DD-r2SCAN + one-dimensional multiphonon theory with HSE06 coupling predicts that Ca on Sn's site in rutile SnO2 (P42/mnm) (net spin 1 μB at charge -1 and 0 μB at charge -2) (remark: the carrier changes its orbital on the way; other routes probably dominate; such values missed their lab check badly, and real capture can be far faster) has an electron capture cross section by direct multiphonon emission at 300 K for the defect in charge state -1 of 1.8e-22 cm².
r2SCAN + T-matrix and Boltzmann transport gives Pb on Zn's site in wurtzite ZnO (P63mc) (neutral, 1e20 defects/cm³) (remark: this method missed its lab check; the longest shear waves are probably too slow) a ⟨τph-def⁻¹⟩ at 0.5 THz (mass difference only) of 0.064 ns⁻¹ and a ⟨τph-def⁻¹⟩ at 1 THz (mass difference only) of 1.3 ns⁻¹.
PBEsol ΔSCF on r2SCAN+rVV10 geometries gives a C atom (in C2H5Zn; bonded to 2 H, C and Zn) of the adsorbed product of the step O-H* + ZnEt2 → O-ZnEt* + C2H6 on OH/H-terminated Ge(100)-(2×1) (one of each per dimer, all OH on the same side of the dimer row) (surface coverage 0.78 nm⁻²) (remark: its lab check passed, but had no case like this; the product may have lower forms) a C 1s core-level binding energy (CLBE, from the surface's pre-adsorption vacuum level, aligned to one measured peak) of 288.58 eV.
HSE06 on r2SCAN geometries gives an H atom (neighbours Zn at 1.66 Å (which has 3 O), Zn at 1.71 Å (3 O); nearest O at 2.60 and 2.64 Å) at an O vacancy holding one H (charge -1; as H on metal; the missing O was bonded to 1 In, 1 Ga and 2 Zn; nearest metals Ga at 1.5 Å, Zn at 1.9 Å, In at 2.0 Å, Zn at 2.7 Å and Zn at 2.8 Å) in amorphous In-Ga-Zn oxide (In:Ga:Zn = 5:1:6) (remark: such values missed their lab check, which had only other elements; a learned potential made the glass; it may ionize in a larger cell; metals trap two of the electrons, and in HSE06 such forms are almost never as stable as charge +1) a ²H C_Q of 0.068 MHz and an asymmetry parameter η of the electric field gradient tensor of 0.38.
rev-vdW-DF2 predicts that cyclo[CH2CH2CH2CH2CH2CH2CHCH]* on Rh(100) (remark: this method missed its lab check) has a chemisorption or physisorption energy (negative if bound) of -1.87 eV and a formation energy ΔEf with respect to gaseous CH4 and H2 of 4.99 eV.
PBEsol predicts that a tungsten dopant on a carbon site in 4H-SiC (4H polytype, hexagonal C site, charge state +2, W relaxed off-center, resembling a vacancy-interstitial pair) (remark: from a small supercell, whose images affect the defect strongly) has a tungsten–carbon separation for the 3rd to 4th closest C atoms in the combined coordination environment of W and its starting site of 2.38 angstrom, a stretching constant k(W–C) for the 3rd–4th nearest C among atoms neighboring W or its starting site of 3.8 eV/Å², a tungsten–silicon separation for the 4th to 5th nearest Si atoms in the combined coordination environment of W and its original site of 2.46 angstrom, a stretching constant k(W–Si) for the 4th–5th nearest Si among atoms neighboring W or its starting site of 8.8 eV/Å², a d(W–Si) for the 6th closest Si atom among the neighbours of W and of its initial site of 3.31 angstrom and a W–Si stretching force constant for the 6th nearest Si among the neighbors of W and of its initial site of -2.5 eV/Å².
RPBE predicts that substitutional Mn_Al at the coincidence boundary between NiAl (110) and N-terminated wz-AlN (000-1) (A = 0.93 nm² per solute, coincidence lattice of 8:11 surface meshes, azimuthal rotation 12.4°, AlN strained by 3.7% and -2.7%) (remark: not checked against measurements; an idealized interface, with no sites tried inside the AlN) has a segregation energy at the most stable site, relative to a substitutional site in bulk NiAl (negative = favorable segregation) of -0.08 eV.
r2SCAN on r2SCAN+rVV10 geometries predicts that a surface O atom (bonded to H, and to S of the adsorbate; accepting an H bond from O, donating an H bond to O; 0.7 Å above the adsorbate-free surface's top heavy atom) beside reacted atomic S (turned into HOS (with OH from the slab, on Si)) on α-quartz SiO2(0001) with 9.7 geminal silanols per nm² (coverage 0.70 per nm²) (remark: other products may be lower) has a Bader effective charge of oxygen in the ground state of -1.21 e and an O Bader charge (core-hole state, incl. hole charge) of -0.74 e.
HSE06 predicts that the complex formed by interstitial lithium and a substitutional zinc impurity in Si-I (charge 0, spin 1/2, about C1 symmetry, nucleus: Li with 1 Zn at 2.38 Å and 9 Si at 2.49 to 2.84 Å, part of the defect, 2.68 Å from the atom with the most spin) (remark: probably depends on the cell's size) has a ⁷Li Fermi contact coupling A_iso of -2.45 MHz, an anisotropic ⁷Li hyperfine constant b (A∥ = a + 2b) of -0.49 MHz, a quadrupole coupling constant χ(⁷Li) of 0.06 MHz and a spin-up minus spin-down electron count in the atom's Voronoi cell of 0.013 electrons.
r2SCAN gives the As_Ga substitutional defect near the Al2O3/In0.5Ga0.5As(001) interface (cation-terminated In0.5Ga0.5As face) (depth 6.5 Å into In0.5Ga0.5As from interface 1 (top cation-terminated In0.5Ga0.5As(001)/Al2O3 interface), bonded to 4 As) (remark: one site in one model; shallow levels aren't counted) a thermodynamically stable charge state for EF at the In0.5Ga0.5As valence band maximum of 1 e and a stable defect charge state at EF = EC of In0.5Ga0.5As of 0.00 e.
r2SCAN predicts that an O atom (bonded to 2 In and 2 Zn; 3.35 Å from the defect) (the lower in coupling of 2 such) at an O vacancy (charge 0; the missing O was bonded to 1 In and 2 Zn; nearest metals Zn at 1.7 Å, In at 1.8 Å, Zn at 2.3 Å, Zn at 3.4 Å and Zn at 3.5 Å) in amorphous oxide of In and Zn in the atomic ratio 1:1 (remark: such values missed their lab check; a learned potential made the glass; the structure isn't a minimum in HSE06) has a ¹⁷O NMR quadrupolar coupling parameter C_Q of -1.18 MHz and an asymmetry parameter η of the electric field gradient tensor of 0.80.
r2SCAN+rVV10 gives a surface Si atom (bonded to 3 Co and 2 Si, and to Cl of the adsorbate; level with the adsorbate-free surface's top heavy atom; one of 2 alike) beside intact adsorbed GaCl3 on (111)-oriented CoSi2 with a bare surface ending in the atomic planes Si, Co, Si (surface coverage 0.91 nm⁻²) (remark: partly dissociated, with a bond stretched by over 18%; at best metastable, as a reacted form is lower) a minimum bond distance r_min(Si–Co) of 2.25 angstrom, a longest Si–Co bond length of 2.29 angstrom, a shortest Si–Si bond length of 2.56 angstrom, an upper end of the Si–Si bond-length range of 2.57 angstrom and a distance from surface Si to the bonded Cl atom of the adsorbate of 2.23 angstrom.
HSE06 on r2SCAN geometries gives an O atom (bonded to 2 In and 1 Zn; 3.29 Å from the defect) at an O vacancy (charge 0; the missing O was bonded to 3 In; nearest metals In at 1.7 Å, In at 2.1 Å, In at 2.5 Å, In at 3.1 Å and In at 3.1 Å) in In-Ga-Zn oxide (amorphous, 4:1:1 metal atomic ratio) (remark: such values missed their lab check; a learned potential made the glass; it may ionize in a larger cell) a ¹⁷O NMR quadrupolar coupling parameter C_Q of 4.54 MHz.
r2SCAN+rVV10 gives the reaction P2(g) → P2* (adsorption of a growth species) on GaAs (111)A (clean, 2x2 reconstruction) (1.66 nm² surface cell) (remark: not checked against measurements) an adsorption energy Ead (more negative means stronger binding) of -0.91 eV.
rev-vdW-DF2 predicts that adsorbed atomic I on (0001)-oriented ruthenium precovered with 1.9 × 10¹⁴ EtCp ligands/cm² (surface cell area 1.59 nm²) has a minimum adsorbate–surface I–Ru distance of 2.77 angstrom.
HSE06 predicts that the complex formed by an oxygen-site vacancy and a gallium dopant on a germanium site in rutile GeO2 (P4_2/mnm) (charge 0, spin 1/2, about Cs symmetry, nucleus: Ge with 5 O at 1.79 to 1.85 Å, 3.63 Å from the atom with the most spin) (remark: this charge is never the stable one; the isotropic part lacks core polarization) has an a_iso(⁷³Ge) of -18.8 MHz and an anisotropic ⁷³Ge hyperfine coupling constant b (A∥ = a + 2b) of -1.20 MHz.